Compound, Symmetry, System, Method, Vacuum work function [eV]
TaHfSe4, P2/m, "sheet, 2 layers", PBE+D3(BJ), 4.83
Hf2Si, I4/mcm, "(101) surface, 10.0 Å film", DFT (PBE), 3.44
In3Sc, -, "(111) slab, approximately 13 Å thick, with Mg on the outermost In sites", DFT (PBEsol), 3.82
orthorhombic MoNb2N3, Cmcm, "(100)-oriented surface, 13.1 Å thick", DFT (LDA), 4.15
monoclinic ZrHf2Se4Te2, C2/m, "2D slab, 2-layer stack", PBE+D3(BJ), 4.97
Ag, -, "(0001) slab, approximately 10 Å thick, with Au on the outermost Ag sites", DFT (PBEsol), 5.21
monoclinic Sn2Ga2Ni3, C2/m, "(001)-oriented surface, 9.8 Å thick", DFT (LDA), 4.47
NiCo4Fe2, -, "(100) slab, roughly 10 angstroms thick, using the ordered phase's crystallographic axes", DFT (r2SCAN), 4.60
tetragonal Au4Ti, I4/m, "(110)-oriented surface, 13.7 Å thick", WC, 5.10
orthorhombic Zn2CdMgO4, Amm2, "(010)-oriented surface, 12.0 Å thick", PW91, 5.49
eta carbide (Fe2C), -, "(001)-oriented surface, 7.0 Å thick", DFT (PBE), 4.16
low-temperature Sn2Ni3, -, "(100)-oriented surface, 14.1 Å thick", DFT (r2SCAN), 4.59
Ti2NbN3, Immm, "(010) surface, 8.6 Å film", RPBE, 2.68
SrSi2, -, "(001) slab, approximately 8 Å thick, with Pb on the outermost Si sites", r2SCAN+D3(BJ), 3.73
Co, -, "(0001) slab, approximately 12 Å thick, with Cu on the outermost Co sites", DFT (PBE), 4.87
monoclinic InSbSe3, C2/m, "2D slab, 2-layer stack", PBE+D3(BJ), 5.36